(110) BC8 Si surface, 4.7 Å film, hydrogen-capped by MACE-MPA-0 (machine-learned potential) -> surface energy referenced to the bulk and molecular H₂ -0.063 J/m^2
(110) 3C-SiC surface, 10.8 Å film, hydrogen-capped by r2SCAN (remark: doubtful: it includes the strain energy of another functional's geometry) -> surface energy referenced to the bulk and molecular H₂ -0.067 J/m^2
(010) SiGe surface (Cm), 3.9 Å film, hydrogen-capped by PBE (remark: doubtful: it includes the strain energy of another functional's geometry) -> surface energy referenced to the bulk and molecular H₂ 0.227 J/m^2
SnSi2 (Imma), (110) surface, 9.7 Å film, hydrogen-capped by LDA (remark: doubtful: it includes the strain energy of another functional's geometry) -> surface energy referenced to the bulk and molecular H₂ 0.088 J/m^2
(112̄0) Sn₂GeSi surface (R3m), 4.3 Å film, hydrogen-capped by PBE+D3 -> surface energy referenced to the bulk and molecular H₂ 0.410 J/m^2
4H-Ge (P63/mmc), (0001) surface, 6.7 Å film, hydrogen-capped by PBE -> surface energy referenced to the bulk and molecular H₂ 0.229 J/m^2
(112̄0) GeSi₃ surface (P3m1), 15.6 Å film, hydrogen-capped by r2SCAN -> surface energy referenced to the bulk and molecular H₂ 0.194 J/m^2
diamond (C), (111) face, 22.6 Å film, hydrogen-capped by PBE -> surface energy referenced to the bulk and molecular H₂ -0.973 J/m^2
(110) SnGe surface (F4̄3m), 8.8 Å film, hydrogen-capped by MACE-MPA-0 (machine-learned potential) -> surface energy referenced to the bulk and molecular H₂ 0.374 J/m^2
(112̄0) Ge₃Si surface (R3m), 4.0 Å film, hydrogen-capped by LDA (remark: doubtful: it includes the strain energy of another functional's geometry) -> surface energy referenced to the bulk and molecular H₂ 0.214 J/m^2
(112̄0) SnSiGe₂ surface (R3m), 4.1 Å film, hydrogen-capped by PBEsol -> surface energy referenced to the bulk and molecular H₂ 0.274 J/m^2
(100) Sn₂SiGe₃ surface (Imm2), 8.3 Å film, hydrogen-capped by PBE (remark: doubtful: it includes the strain energy of another functional's geometry) -> surface energy referenced to the bulk and molecular H₂ 0.319 J/m^2